Simulation summary

[LAK on r2SCAN geometries] SiGe:S (F-43m, N_S = 3.7×10²⁰ cm⁻³, 1.56% of Ge sites), neutral dopants periodically arranged in the ordered alloy, cell fixed to the undoped r2SCAN one, site point group -43m, spin-orbit interaction omitted (remark: not checked against measurements; another form is close in energy, and other methods may prefer it; its carriers are neither clearly free nor bound): calculated mean energy of the impurity band in the gap (above the valence band edge) = 0.92 eV, calculated bottom of the impurity band in the gap (above the valence band edge) = 0.58 eV, calculated top of the impurity band in the gap (above the valence band edge) = 1.04 eV, filling of the impurity band in the gap = 98 %, share on S of the impurity band in the gap = 15 %, share on S's neighbors of the impurity band in the gap = 37 %
[TASK on r2SCAN geometries] hexagonal ZnO (P63mc) with Pb substituting for 6.25% of the Zn atoms (2.6×10²¹ cm⁻³), periodically doped with neutral impurities, r2SCAN cell parameters from before doping, excluding SOC (remark: not checked against measurements): calculated mean energy of the impurity band in the gap (above the valence band edge) = 0.51 eV, calculated bottom of the impurity band in the gap (above the valence band edge) = 0.02 eV, calculated top of the impurity band in the gap (above the valence band edge) = 0.68 eV, filling of the impurity band in the gap = 100 %, share on Pb of the impurity band in the gap = 22 %, share on Pb's neighbors of the impurity band in the gap = 56 %
[HSE06 on r2SCAN geometries] hexagonal ZnO (P63mc) with Ta substituting for 6.25% of the Zn atoms (2.6×10²¹ cm⁻³), dopants neutral and periodically arranged, cell fixed at undoped r2SCAN, Wyckoff site symmetry 1, no SOC (remark: not checked against measurements; the host is distorted throughout the cell; another form is close in energy, and other methods may prefer it; its carriers are neither clearly free nor bound): calculated mean energy of the impurity band in the gap (above the valence band edge) = 2.18 eV, calculated bottom of the impurity band in the gap (above the valence band edge) = 1.32 eV, calculated top of the impurity band in the gap (above the valence band edge) = 2.47 eV, filling of the impurity band in the gap = 100 %, share on Ta of the impurity band in the gap = 4 %, share on Ta's neighbors of the impurity band in the gap = 2 %
[HSE06 on r2SCAN geometries] hexagonal ZnO (P63mc) with Bi substituting for 2.78% of the Zn atoms (1.2×10²¹ cm⁻³), periodically doped with neutral impurities, r2SCAN cell parameters from before doping, excluding SOC (remark: not checked against measurements): calculated mean energy of the impurity band in the gap (above the valence band edge) = 0.39 eV, calculated bottom of the impurity band in the gap (above the valence band edge) = 0.14 eV, calculated top of the impurity band in the gap (above the valence band edge) = 0.43 eV, filling of the impurity band in the gap = 100 %, share on Bi of the impurity band in the gap = 21 %, share on Bi's neighbors of the impurity band in the gap = 58 %
[TASK on r2SCAN geometries] In2O3:Br (Ia-3, [Br] = 9.5×10²⁰ cm⁻³, 2.08% of O sites), periodically doped with neutral impurities, r2SCAN cell parameters from before doping, excluding SOC (remark: not checked against measurements): calculated mean energy of the impurity band in the gap (above the valence band edge) = 0.12 eV, calculated bottom of the impurity band in the gap (above the valence band edge) = 0.08 eV, calculated top of the impurity band in the gap (above the valence band edge) = 0.14 eV, filling of the impurity band in the gap = 100 %, share on Br of the impurity band in the gap = 9 %, share on Br's neighbors of the impurity band in the gap = 2 %
[LAK on r2SCAN geometries] hexagonal ZnO (P63mc) with As substituting for 2.78% of the Zn atoms (1.2×10²¹ cm⁻³), periodic charge-neutral dopants, lattice of the undoped crystal from r2SCAN, site point group m, no spin-orbit coupling (remark: not checked against measurements; another form is close in energy, and other methods may prefer it): calculated mean energy of the impurity band in the gap (above the valence band edge) = 0.38 eV, calculated bottom of the impurity band in the gap (above the valence band edge) = 0.17 eV, calculated top of the impurity band in the gap (above the valence band edge) = 0.47 eV, filling of the impurity band in the gap = 100 %, share on As of the impurity band in the gap = 12 %, share on As's neighbors of the impurity band in the gap = 63 %
[DFT (r2SCAN)] InGaZnO4:As (R3m, 11.1% substitution on the Zn site, [As] = 1.4×10²¹ cm⁻³), crystal with separate Ga and Zn layers, periodic neutral impurities, cell held at the host r2SCAN lattice, point group 1 at the dopant, SOC neglected (remark: not checked against measurements; another form is close in energy, and other methods may prefer it): calculated mean energy of the impurity band in the gap (above the valence band edge) = 0.84 eV, calculated bottom of the impurity band in the gap (above the valence band edge) = 0.59 eV, calculated top of the impurity band in the gap (above the valence band edge) = 0.90 eV, filling of the impurity band in the gap = 100 %, share on As of the impurity band in the gap = 19 %, share on As's neighbors of the impurity band in the gap = 60 %
[TASK on r2SCAN geometries] InAs (F-43m) with Sn on 1.56% of the As sites (2.8×10²⁰ cm⁻³), periodic array of neutral dopants, at the undoped r2SCAN+rVV10 lattice, no spin-orbit coupling (remark: not checked against measurements; its carriers are neither clearly free nor bound; the valence band edge is ill-defined): calculated mean energy of the impurity band in the gap (above the valence band edge) = 0.08 eV, calculated bottom of the impurity band in the gap (above the valence band edge) = 0.03 eV, calculated top of the impurity band in the gap (above the valence band edge) = 0.17 eV, filling of the impurity band in the gap = 72 %, share on Sn of the impurity band in the gap = 16 %, share on Sn's neighbors of the impurity band in the gap = 13 %
[HSE06 on r2SCAN geometries] Si3Ge (P-4m2) with O on 6.25% of the Ge sites (7.5×10²⁰ cm⁻³), ordered alloy, periodic array of neutral dopants, at the undoped r2SCAN lattice, site symmetry mm2, no spin-orbit coupling (remark: not checked against measurements): calculated mean energy of the impurity band in the gap (above the valence band edge) = 1.01 eV, calculated bottom of the impurity band in the gap (above the valence band edge) = 0.79 eV, calculated top of the impurity band in the gap (above the valence band edge) = 1.23 eV, filling of the impurity band in the gap = 0.0 %, share on O of the impurity band in the gap = 1 %, share on O's neighbors of the impurity band in the gap = 43 %
[HSE06 on r2SCAN geometries] Cd-doped BP (F-43m, 6.25% of B sites substituted, 2.7×10²¹ cm⁻³), periodically doped with neutral impurities, r2SCAN cell parameters from before doping, excluding SOC (remark: not checked against measurements; its carriers are neither clearly free nor bound; the valence band edge is ill-defined): calculated mean energy of the impurity band in the gap (above the valence band edge) = 0.26 eV, calculated bottom of the impurity band in the gap (above the valence band edge) = -0.19 eV, calculated top of the impurity band in the gap (above the valence band edge) = 0.82 eV, filling of the impurity band in the gap = 57 %, share on Cd of the impurity band in the gap = 15 %, share on Cd's neighbors of the impurity band in the gap = 34 %
[LAK on r2SCAN geometries] heavily doped Si (Fd-3m) with O substituting for 0.781% of the host atoms (3.9×10²⁰ cm⁻³), periodic doping, neutral dopants in a C2v configuration, cell held at the pristine r2SCAN size and shape, no spin-orbit interaction (remark: not checked against measurements): calculated mean energy of the impurity band in the gap (above the valence band edge) = 0.80 eV, calculated bottom of the impurity band in the gap (above the valence band edge) = 0.70 eV, calculated top of the impurity band in the gap (above the valence band edge) = 0.99 eV, filling of the impurity band in the gap = 0.0 %, share on O of the impurity band in the gap = 2 %, share on O's neighbors of the impurity band in the gap = 50 %
[TASK on r2SCAN+rVV10 geometries] 2H-MoSe2 (space group P63/mmc) with Os replacing 4.17% of the Mo atoms (6.7×10²⁰ cm⁻³), bulk van der Waals crystal, ordered neutral dopants, lattice fixed at undoped-host r2SCAN+rVV10 values, mm2 (C2v) site, without spin-orbit coupling (remark: not checked against measurements; another form is close in energy, and other methods may prefer it): calculated mean energy of the impurity band in the gap (above the valence band edge) = 0.51 eV, calculated bottom of the impurity band in the gap (above the valence band edge) = 0.38 eV, calculated top of the impurity band in the gap (above the valence band edge) = 0.58 eV, filling of the impurity band in the gap = 100 %, share on Os of the impurity band in the gap = 23 %, share on Os's neighbors of the impurity band in the gap = 10 %